AsI2PZn4 (I-4, no. 82) / r2SCAN+rVV10 / VB1–VB2 splitting: 0.00 eV